Simulation summary

vdW-DF-C09 predicts that an ultrathin sheet of ScHCl in R-3m (3 layers) has a work function of 3.89 eV.